Computed values

* amorphous Al₂O₃ slab bearing 7.2 OH per square nanometer of surface, band of the bend of OH bonded to two Al (the 2nd highest in wavenumber of 4 such; one mode per cell) at the reacting site after the step O-H* + HfCl4 → O-HfCl3* + HCl, simulation cell of 1.1 nm²: GGA-PBEsol (remark: not checked against measurements; one small patch, and a learned potential made the glass; other bonds also changed, which the equation doesn't show; the product may have lower forms) surface-normal component of the infrared intensity per cell 29 km/mol
* AlEt3 adsorbed on fluorinated bixbyite In2O3(111), with 3.4 bridging F per nm², coverage 0.56 per nm², reacted: its Al on 1 F and 1 O, rearranged, and in the adsorbate 1 Al-C bond opened and 1 C-C bond formed, and in the surface 1 In-F bond opened: r2SCAN+rVV10 (remark: not checked against measurements; electrons probably enter the slab's conduction band, so it's sensitive to the cell and method; counts from the monomer, though the vapour can be largely dimers; other products may be lower) reactive adsorption energy E_ads vs. gas-phase adsorbate (more negative = stronger binding) -3.55 eV
* reaction H2* + Cl* → HCl* + H* on Si-terminated NiSi2(111) precovered with 9.5 Cl per nm², A = 1.15 nm²: RPBE//rev-vdW-DF2 (remark: the surface itself rearranges; the barrier may be too high, as the path starts above the reactants' lowest state; the layer rearranges into a higher form than its reference, and a lower one may exist; DFT didn't follow the whole path) ETS − EIS, with the reactants adsorbed separately as the initial state 2.19 eV, reverse barrier referenced to the products adsorbed separately 2.72 eV
* Ni2Al3 (P-3m1), interstitial Br, Br takes a site of Ni and pushes that atom out, under 1 bar each of HBr and H2, if no compound forms: r²SCAN (remark: not checked against measurements; the lowest interstitial has a host atom off its site, which may take a high barrier to reach) log10 of the equilibrium concentration of dissolved Br in atoms per host atom at 100 °C -58.0, log10 of the equilibrium concentration of dissolved Br in atoms per host atom at 400 °C -34.2, log10 of the equilibrium concentration of dissolved Br in atoms per host atom at 800 °C -23.1
* H interstitial in amorphous InGaZnO₄ (cooling rate 270 K/ps): HSE (remark: a learned potential made the glass; the activation energy is too high, to judge by measurements) inter-sample standard deviation of the long-range activation barrier for migration from the deepest site, charge state +1 0.23 eV
* (CH₃)₃CNH₂* → (CH₃)₃CNH* + H* on Mo(110) precovered with 1.8 CH₂CHCHCH₂/nm², A = 1.12 nm²: harmonic transition-state theory on rev-vdW-DF2 (remark: this method missed its lab check on clean surfaces' barriers; the layer has a lower arrangement that the search missed; may be too fast, as any rise to the separated fragments isn't counted) log10(k1/s⁻¹), forward step, T = 200 °C 7.6, log10(k1/s⁻¹), forward step, T = 300 °C 8.5, log10(k1/s⁻¹), forward step, T = 400 °C 9.1
* Ga1 Sb1, missing Ga atom, net magnetization 2 μB (q = -1), 1 μB (q = -2): HISS (remark: the spin is unsure; such values missed their lab check) emission FWHM at 0 K for electron capture in charge state -1 0.09 eV, PL band width W(0 K) for hole capture by the -2 state 0.07 eV
* monoclinic HfO2 (P21/c), Ba on Hf's site next to Nb on Hf's site, in its lowest form at each charge: HSE (remark: the pair may not be bound; not checked against measurements) relaxation volume of the defect with charge -3, electron chemical potential at the VBM 21.6 Å^3, relaxation volume in charge state -3 with the Fermi level at the conduction band minimum 21.4 Å^3
* β-Si3N4(0001) with 6.0 NH2 and 6.0 NH per nm², N atom (in C8H21N3Ta; bonded to C and Ta) of the adsorbed product of the step N-Ta(NtBu)(NEt2)2* + NH3 → N-Ta(NtBu)(NH2)(NEt2)* + HNEt2 (earlier: Ta(NtBu)(NEt2)3 binds at N-H and loses NEt2 as HNEt2), coverage 0.67 per nm²: r2SCAN ΔSCF on r2SCAN+rVV10 geometries (remark: its lab check passed, but had no case like this; the product may have lower forms) N 1s core ionization energy (relative to the vacuum level of the surface with no adsorbate, calibrated using one experimental peak) 400.87 eV, EB(N 1s) − EB(substrate N 1s) 0.45 eV, initial-state N 1s chemical shift referenced to the substrate signal 0.74 eV, N 1s final-state shift vs. the substrate line -0.29 eV
* tetragonal Al3 Ru2 (I4/mmm), Os₂Al₃ prototype, fully relaxed shear in the (001)[010] slip system: RPBE true (Cauchy) shear stress when sheared by 1.4% 1.50 GPa, true (Cauchy) shear stress when sheared by 3.5% 3.73 GPa, true (Cauchy) shear stress when sheared by 7% 7.27 GPa, true (Cauchy) shear stress when sheared by 10.5% 10.4 GPa, true (Cauchy) shear stress when sheared by 14% 12.9 GPa, true (Cauchy) shear stress when sheared by 17.5% 13.9 GPa
* adsorbate-free W(110), C atom (in C6H5S; bonded to H and 2 C, and to W of the surface; C-C 1.44 Å, C-surface W 2.53 Å; one of 2 alike) of reacted PhSH (split into C6H5S (on W) and H (on W)), adsorbed at an areal density of 0.88/nm²: PBEsol ΔSCF on r2SCAN+rVV10 geometries (remark: not checked against measurements; other products may be lower) core-level C 1s binding-energy shift (relative to C bonded to H and 2 C in gaseous PhSH, which has several such atoms, after adding the adsorbate-free surface's work function) -0.56 eV
* Ga3AlP4 (P-43m), Cr on Ga's site, an ordered alloy: r2SCAN with HSE06 band edges (remark: this method missed its lab check) max. stable charge state q 1 e, lowest charge state that is stable -2 e